Compound; Space group; Case; Functional; Remark; Result
β-Si3N4; -; Mg_Si–O_N pair, charge 0, spin 1/2, on the N site with 3 Si at a mean 1.74 Å, about C1 symmetry, nucleus: Si with 4 N at 1.72 to 1.74 Å, 1.74 Å from the atom with the most spin, the lower in isotropic coupling's size of 2 such; DD-PBE0 on HSE06 geometries; -; Voronoi spin population of the atom 0.006 electrons
4H-SiC; P6_3mc; point defect Fe_i, 4H polytype, charge 0, spin 1, about C3v symmetry, nucleus: Si with 4 C at 1.85 to 2.05 Å and 1 Fe at 2.21 Å, 2.21 Å from the atom with the most spin, mean of 3 alike; PBEsol on HSE06 geometries; -; Voronoi spin population of the atom 0.022 electrons
Si; -; Au_Si–N_Si pair, charge 0, spin 1, about C3v symmetry, nucleus: Si with 4 Si at 2.35 to 2.36 Å, 7.7 Å from the atom with the most spin, mean of 6 alike; DFT-HSE06; the ground state is unsure; "Voronoi spin population of the atom 0.015 electrons; N_s↑ − N_s↓ in the atom's PAW sphere 0.001 electrons; spin-up minus spin-down p occupation in the atom's PAW sphere 0.006 electrons"
monoclinic HfO2; P21/c; interstitial Ni, charge -1, spin 1/2, about C1 symmetry, nucleus: Hf with 7 O at 2.10 to 2.29 Å and 1 Ni at 2.61 Å, 2.61 Å from the atom with the most spin; PBEsol on HSE06 geometries; this charge is never the stable one; Voronoi spin population of the atom 0.062 electrons
quartz (SiO2); P3_221; Ge_Si–F_i pair, charge 0, spin 1/2, about C1 symmetry, nucleus: Si with 4 O at 1.60 to 1.63 Å, 2.93 Å from the atom with the most spin; r2SCAN on HSE06 geometries; HSE06, which gave the structure, may spread the hole too far; Voronoi spin population of the atom -0.001 electrons